According to r²SCAN, non-crystalline (SnO2)0.8(ZrO2)0.147(In2O3)0.053 (remark: a learned potential made the glass) has a static relative permittivity εr of 14.775.

According to r2SCAN+rVV10, non-crystalline Al0.7Hf0.3O0.967N0.455 (remark: a learned potential made the glass) has a dielectric constant (electronic part) of 4.02 and a total static dielectric constant of 14.2.

At the r2SCAN+rVV10 level, non-crystalline Ge27Sb25Se24S24 (remark: a learned potential made the glass) shows a dielectric constant (electronic part) of 11.1 and a total static dielectric constant of 21.0.

According to r²SCAN, a-Fe48Co22Si19P11 (remark: a learned potential made the glass; this method failed its lab check) has a lattice component of the thermal conductivity at 300 K of 0.84 W/m-K.